Formula, Space group, System, Theory, Bulk modulus B0 [GPa]
C15 Rh2Sr, -, -, PBEsol, 125
IrO2, P42/mnm, at 6 GPa, PET-OMAD-S (machine-learned potential), 313
half-Heusler NbRuSb, "F-43m, no. 216", -, PET-OMAD-S (machine-learned potential), 167
C2HfVW, "R3m, no. 160", -, PET-OMat-S (machine-learned potential), 231
Pd2Zr, "I4/mmm, no. 139", -, PBEsol, 171
GaAlP2, P-4m2, +2% biaxial strain in the (001) plane, PBEsol, 79
CsCl-type MgPd, -, -, PBE, 95
CdS2Zn, "P3m1, no. 156", -, PBEsol, 67